Calculations on the reaction CH3NCH* + O* → CH3NC* + OH* on Ru(0001) with RPBE//rev-vdW-DF2 yield an activation barrier from the separately adsorbed reactants of 1.83 eV.